Q: What does r2SCAN meta-GGA give for Ca₃RhN₃ (Cmcm, no. 63)?
A: The bulk modulus is 96 GPa.

Task: estimate the r2SCAN meta-GGA result for Sr₆In₂O (Fm3̄m, no. 225).
Answer: bulk modulus 28 GPa